| compound | space group | functional | remark | result | expt. |
|---|---|---|---|---|---|
| BaGa2SiO6 | C2/c | r2SCAN | - | number of 3p electrons per silicon atom in filled states 0.9; VBM-referenced center of mass of the occupied Si 3p partial DOS -4.09 eV; number of 2p electrons per oxygen atom in filled states 5.1; VBM-referenced center of mass of the occupied O 2p partial DOS -2.14 eV | - |
| hexagonal Ce-Cu-Sn compound CeCuSn | P63/mmc, #194 | r2SCAN | - | number of 5d electrons per cerium atom in filled states 2.0; barycentre of the filled part of the Ce 5d band referenced to the Fermi energy -2.30 eV; number of 4f electrons per cerium atom in filled states 1.2; barycentre of the filled part of the Ce 4f band referenced to the Fermi energy -0.36 eV; number of 3d electrons per copper atom in filled states 9.7; barycentre of the filled part of the Cu 3d band referenced to the Fermi energy -3.06 eV | - |
| tetragonal strontium lanthanum platinum oxide SrLa2PtO5 | P4/mbm, #127 | r²SCAN shifted to the HSE06 gap | - | n∞ 2.20; high-frequency relative permittivity 4.83; n at 589 nm 2.26; static electronic birefringence 0.024; Δn(589 nm) 0.029; Abbe value 25 | - |
| cubic Ti-V-Mo-Al compound TiVMoAl | F-43m, #216 | r2SCAN | metallic, and in good metals electrons carry most of the heat | Pugh's ratio B/G 2.19; longitudinal elastic wave velocity (vl) 6.43 km s⁻¹; transverse sound velocity 3.42 km s⁻¹; average sound velocity 3.82 km s⁻¹; characteristic Debye temperature Θ 460 K; κL,min 1.2 W m-1 K-1 | - |
| tetragonal barium zinc hafnium sulfide Ba6Zn6HfS14 | I4/mcm, #140 | r2SCAN | - | ⟨V_Bader⟩(Ba) 27.0 Å3; ⟨V_Bader⟩(Zn) 12.4 Å3; ⟨V_Bader⟩(Hf) 12.1 Å3; ⟨V_Bader⟩(S) 29.6 Å3 | - |
| monoclinic lithium thallium terbium chloride LiTl2TbCl6 | P21/c, #14 | r²SCAN+rVV10 | 4f levels left out | calculated E_gap 4.51 eV | - |
| NaPt3O4 | Pm-3n | r2SCAN | - | G-modulus 72.6 GPa; E 196 GPa; transverse contraction ratio 0.35; volumetric mass density 12.1 g/cm3; B 220 GPa; A^U 0.03 | - |
| rhombohedral silver hexafluoroarsenate | R-3, #148 | r2SCAN | - | G-modulus 6.5 GPa; E 17.2 GPa; transverse contraction ratio 0.33; volumetric mass density 4.40 g/cm3; B 16.5 GPa; A^U 11 | - |
| CaLa7Mn8O24 | Pm | r²SCAN+U | - | Mn–O nearest-neighbor distance 1.96 angstrom; Ca–O nearest-neighbor distance 2.41 angstrom; La–O nearest-neighbor distance 2.41 angstrom | - |
| tetragonal Cs2PuI2Cl4 | I4/mmm, #139 | r²SCAN+rVV10 | - | convex hull distance ΔE_hull 45 meV per atom; E_coh 3.52 eV/atom; volumetric mass density 4.55 g/cm3; formation energy per atom including spin-orbit coupling -2.034 eV/atom | - |
| monoclinic indium selenide In2Se5 | Cc, #9 | r²SCAN+rVV10 | - | hole DOS mass mdh 2.6 m_0; effective density of states in the valence band at 300 K 1.1e+20 cm^-3; energy spacing of the two uppermost valence bands 0.00 eV | - |
| rhombohedral Y8P3Te4S | R-3m, #166 | r²SCAN+rVV10 | - | maximum ρλ over the transport axes 53.1 ×10⁻¹⁶ Ω m² | - |
| Li3MnFe2(BO3)3 | P1 | r²SCAN+U | - | effective mass of electrons 0.66 m_0 | - |
| monoclinic rubidium magnesium indium arsenide RbMgInAs2 | C2/m, #12 | r²SCAN+rVV10 | - | energy spacing of the two uppermost valence bands 0.00 eV | - |
| Sr3NiTa2O9 | P-3m1 | r²SCAN+U | - | in-plane (ab) electron effective mass 0.87 m_0; me*[001] 1.7 m_0 | - |
| monoclinic V-Fe compound V10Fe | C2/m, #12 | r2SCAN | - | number of 3d electrons per vanadium atom in filled states 4.0; barycentre of the filled part of the V 3d band referenced to the Fermi energy -1.46 eV; number of 3d electrons per iron atom in filled states 6.8; barycentre of the filled part of the Fe 3d band referenced to the Fermi energy -2.23 eV | - |
| monoclinic C4H5DyN2O7S | P21/c, #14 | HSE06 | 4f levels left out | calculated E_gap 4.82 eV | - |
| tetragonal La-In-Sn compound La5InSn2 | I4/mcm, #140 | r2SCAN | - | saturation magnetic polarisation Js 0.044 T; degree of spin polarisation at the Fermi energy 20 % | - |
| tetragonal Ta-Rh-Au compound Ta2RhAu | P4mm, #99 | r2SCAN | - | unscreened free-electron (Drude) plasma energy 4.23 eV; minimum unscreened ħω_p over polarizations 2.62 eV; lowest plasmon frequency 14.73 eV; percentage of solar radiation absorbed by an opaque slab 44 %; visible light transmittance of a 10 nm film 17 %; width of the hyperbolic frequency range 0.00 eV | - |
| rhombohedral magnesium manganese telluride MgMnTe2 | R3m, #160 | r²SCAN+rVV10 | - | net magnetic moment μ 0.00 μ_B/atom | - |
| orthorhombic Mg-Pd-Bi compound Mg5Pd6Bi | Cmmm, #65 | r2SCAN | - | maximum ρλ over the transport axes 14.8 ×10⁻¹⁶ Ω m² | - |
| tetragonal yttrium iron boride YFe2B2 | I4/mmm, #139 | r2SCAN | - | calculated E_gap 0.00 eV | - |
| tetragonal Sr-Pt-Au-Sn compound SrPtAuSn2 | P4/nmm, #129 | r2SCAN | - | Bader partial charge averaged over Sr sites 1.44 e; Bader partial charge averaged over Pt sites -1.45 e; Bader partial charge averaged over Au sites -0.88 e; Bader partial charge averaged over Sn sites 0.44 e | - |
| monoclinic vanadium pentoxide | C2/m, #12 | r²SCAN+rVV10 | - | G-modulus 39.7 GPa; E 102 GPa; transverse contraction ratio 0.28; volumetric mass density 3.50 g/cm3; B 46.5 GPa; A^U 3.2 | V2O5 (Pmmn): bulk modulus 50 GPa; V2O5 (orthorhombic, Pmmn): density 3.35 g/cm³ (theoretical density) |